{"compound": "VOF3 (vanadium(V) oxyfluoride)", "space_group": "P1, triclinic", "method": "r2SCAN+rVV10", "formation energy [eV/atom]": -2.88}
{"compound": "Sc2Te1.125Se1.875", "space_group": "Fddd, orthorhombic", "system": "randomly substituted solid solution", "method": "r2SCAN+rVV10", "formation energy [eV/atom]": -1.75}
{"compound": "HfTeSe", "space_group": "C2/m, monoclinic", "method": "r2SCAN+rVV10", "formation energy [eV/atom]": -1.26}
{"compound": "Ag3As0.75P0.25O4", "space_group": "P-43n, cubic", "system": "randomly substituted solid solution", "method": "r2SCAN", "remark": "The cell didn't keep the structure that is given, since the atoms of one kind of site moved 0.27 Å together, so its values are those of a distorted form", "formation energy [eV/atom]": -0.87}
{"compound": "NiAs-type chromium monotelluride", "space_group": "P6_3/mmc, hexagonal", "method": "r2SCAN", "formation energy [eV/atom]": -0.38}
{"compound": "Al0.75Ga1.25Se3", "space_group": "Cc, monoclinic", "system": "randomly substituted solid solution", "method": "r2SCAN", "formation energy [eV/atom]": -0.81}
{"compound": "sulvanite Cu3NbSe4", "space_group": "P-43m", "method": "r2SCAN", "formation energy [eV/atom]": -0.61}
{"compound": "PtSeS", "space_group": "C2/m, monoclinic", "method": "r2SCAN+rVV10", "formation energy [eV/atom]": -0.43}
{"compound": "MnP-type zirconium monotelluride", "method": "r2SCAN", "formation energy [eV/atom]": -1.01}
{"compound": "calcium cobalt chloride CaCo2Cl6", "space_group": "C2/m, monoclinic", "method": "r2SCAN+U+rVV10", "formation energy [eV/atom]": -1.53}
{"compound": "titanium aluminum nitride Ti2AlN", "space_group": "R-3m, rhombohedral", "method": "r2SCAN", "formation energy [eV/atom]": -1.22}
{"compound": "ScNb0.9Ta0.1O4", "space_group": "P2/c", "system": "random alloy", "method": "r2SCAN", "formation energy [eV/atom]": -3.37}
{"compound": "Fe0.375Ge0.625Se2", "space_group": "I-42d, tetragonal", "system": "randomly substituted solid solution", "method": "r2SCAN+rVV10", "formation energy [eV/atom]": -0.20}
{"compound": "nickel palladium fluoride NiPdF6", "space_group": "R-3, rhombohedral", "method": "r2SCAN+U", "formation energy [eV/atom]": -1.80}
{"compound": "calcium chromium nitride Ca2CrN3", "space_group": "P-1, triclinic", "method": "r2SCAN", "formation energy [eV/atom]": -1.16}
{"compound": "2H-AgCoO2", "space_group": "P63/mmc", "method": "r2SCAN+U", "formation energy [eV/atom]": -0.94}
{"compound": "C18H20Cu2I2N2O4S2", "space_group": "P-1", "method": "r2SCAN+rVV10", "formation energy [eV/atom]": -0.24}
{"compound": "Ti3Al0.5Ge0.5C2", "space_group": "P6_3/mmc, hexagonal", "system": "randomly substituted solid solution", "method": "r2SCAN", "formation energy [eV/atom]": -0.92}
{"compound": "Ge0.371Pb0.629Te", "space_group": "Fm-3m, cubic", "system": "randomly substituted solid solution", "method": "r2SCAN+rVV10", "remark": "The cell didn't keep the structure that is given, since the atoms of one kind of site moved 0.13 Å together, so its values are those of a distorted form", "formation energy [eV/atom]": -0.29}
{"compound": "MgSnAsP", "space_group": "I2_12_12_1, orthorhombic", "method": "r2SCAN+rVV10", "formation energy [eV/atom]": -0.40}
{"compound": "indium gallium sulfide InGaS3", "space_group": "Cmc2_1, orthorhombic", "method": "r2SCAN+rVV10", "formation energy [eV/atom]": -0.80}
{"compound": "Ag6SiO4(SO4)", "space_group": "I4_1/amd, tetragonal", "method": "r2SCAN", "formation energy [eV/atom]": -1.08}
{"compound": "Ba0.514Sn0.486Te", "space_group": "Fm-3m, cubic", "system": "randomly substituted solid solution", "method": "r2SCAN+rVV10", "formation energy [eV/atom]": -1.17}
{"compound": "KHg2F6", "space_group": "C2/m", "method": "r2SCAN+rVV10", "formation energy [eV/atom]": -1.78}